r2SCAN+rVV10 run on Tl₂HfI₅Br (I4mm, No. 107) finished: volume per atom = 38.9 Å3/atom
DFT-r2SCAN run on Ca2Pd6ZnB (R-3m) finished: volume per atom = 17.6 Å3/atom
DFT-r2SCAN run on Ni₂SnSe₃ (P-3m1, No. 164) finished: volume per atom = 19.3 Å3/atom
DFT-r2SCAN run on Ca2Cu2Sn3 (C2/m) finished: volume per atom = 22.8 Å3/atom
DFT-r2SCAN run on CoAl₃ (P6₃/mmc, No. 194) finished: volume per atom = 13.8 Å3/atom
DFT-r2SCAN run on Rb₂IrO₂F₄ (C2/m, No. 12) finished: volume per atom = 16.4 Å3/atom
DFT-r2SCAN run on Ac₃RuO₆(BO₃) (P6₃, No. 173) finished: volume per atom = 14.7 Å3/atom
DFT-r2SCAN run on Ni₂PdPt₂ (C2/m, No. 12) finished: volume per atom = 13.6 Å3/atom
r2SCAN+rVV10 run on GdTeCl (P4/nmm, No. 129) finished: volume per atom = 25.7 Å3/atom
DFT-r2SCAN run on La₂Rh₄InGe₃ (P-4m2, No. 115) finished: volume per atom = 19.3 Å3/atom
DFT-r2SCAN run on MgAl₁₁ (P6/mmm, No. 191) finished: volume per atom = 16.8 Å3/atom
r2SCAN+U run on Ba3MgNp2O9 (C2) finished: volume per atom = 15.5 Å3/atom
r2SCAN+rVV10 run on Y₅Ru₂Te₂ (Cmcm, No. 63) finished: volume per atom = 25.8 Å3/atom
r2SCAN+rVV10 run on AuAsTe (Cm, No. 8) finished: volume per atom = 24.4 Å3/atom
DFT-r2SCAN run on Ca₂CuSn₂ (C2/m, No. 12) finished: volume per atom = 25.3 Å3/atom
DFT-r2SCAN run on Rb2LiPdF6 (I4/mmm) finished: volume per atom = 14.3 Å3/atom